Computed values

Compound  Space group  System  Method  Remark  Result
ZrVPt6  P4/mmm  neutral v_Pt center (next to 8 Pt and 4 Zr), 32-atom cell  GGA-PBEsol  doubtful  net magnetic moment of the simulation cell (spin only) 4.844 μB
VMnFeAl  F-43m  -  PET-OMat-S (machine-learned potential)  -  longitudinal wave velocity of the polycrystalline aggregate 7.013 km s⁻¹; isotropic aggregate V_S 3.974 km s⁻¹; θ_D from elastic constants 575.8 K
Sc2VC2  C2/c  (010) surface, 14.5 Å film  HSE  -  electronic density of states near the Fermi level (within about 0.2 eV) 0.446 states/eV per atom
GaAl2Sb3  Cc  (010) surface, 6.5 Å film  r2SCAN+D4  -  conduction band minimum below the vacuum level 4.80 eV
Rh2PdAl3  P4/mmm  Hg_Al center (8-fold site), 16.7% Hg  rSCAN  -  electronic density of states near the Fermi level (within about 0.4 eV) 0.296 states/eV per atom
V5Ge  Cmmm  (100) surface, 8.2 Å film  r²SCAN  -  work function φ 4.86 eV
Mg3Pd12Al  P4/mmm  neutral V_Pd center (site 5 of 5), 32-atom cell  GGA-PBEsol  -  electronic density of states near the Fermi level (within about 0.4 eV) 0.787 states/eV per atom
Y5Zr3N8  R-3m  Bi substituting for Zr, 1 in 6  r2SCAN+D3(BJ)+SOC  doubtful: it includes the strain energy of another functional's geometry  energy of substitution 6.79 eV